Within r2SCAN+D4, InCdLiSe3 (Cm, monoclinic) (+2.4% biaxial strain parallel to (001)) is found to have a direction-averaged optical dielectric constant of 5.778 and a polarization-averaged long-wavelength refractive index of 2.404.
Within HSE06, PtPd (R-3m, rhombohedral) is found to have a DOS near EF (about ±0.2 eV) of 1.341 states/eV per atom and an average vF of 4.144 10⁵ m/s.
In2PBi (I-42d, tetragonal) was studied in PET-MAD-S 1.6+D3(BJ) (machine-learned potential), where its frequency of the highest optical mode at Γ in the computed cell equals 307.9 cm^-1.
Within r2SCAN+rVV10+SOC, AuCuLa10 (I4/mmm, tetragonal) is found to have an average volume per atom of 32 Å3/atom.